{"compound": "Al3 Ga1 Se8 Zn2", "space_group": "R-3m, No. 166", "method": "HSE", "electron band mass [m0]": 0.25}
{"compound": "CaZrIr2", "space_group": "P4/mmm", "system": "(110) surface, 6.8 Å film", "method": "v2-sregTM", "electronic density of states near the Fermi level (within about 0.2 eV) [states/eV per atom]": 0.655}
{"compound": "C3 Co8 N1", "space_group": "C2/m, No. 12", "method": "OFR2", "remark": "doubtful: it includes the strain energy of another functional's geometry", "formation energy referenced to the Pnnm phases of Co2N and Co2C [meV per atom]": -5.695}
{"compound": "(11-20)-oriented ordered Mg1.5Zn1.5La surface", "space_group": "R3m, No. 160", "system": "7.5 Å film", "method": "SG4", "remark": "doubtful: it includes the strain energy of another functional's geometry", "surface energy per unit area [J m-2]": 1.03}
{"compound": "ordered Ge2.5Si1.5C3", "space_group": "Cm, No. 8", "system": "Sb_Ge (site 4 of 5), 1 in 15", "method": "HSE", "electronic density of states near the Fermi level (within about 0.4 eV) [states/eV per atom]": 0.121}
{"compound": "Ag1 Al1 Cu2 Sc4", "space_group": "R-3m, No. 166", "system": "neutral Va_Sc (8-fold site), 32-atom cell, from the pure elements", "method": "HSE", "remark": "doubtful: it includes the strain energy of another functional's geometry", "energy of formation [eV]": 2.24}
{"compound": "(010)-oriented Ag2 Sc1 Zn1 surface", "space_group": "Cmcm, No. 63", "system": "10.2 Å film", "method": "GGA-PBEsol", "WF [eV]": 3.53}
{"compound": "moly disilicide", "space_group": "Pnma, No. 62", "method": "HSE", "computed band-gap energy [eV]": 0.00}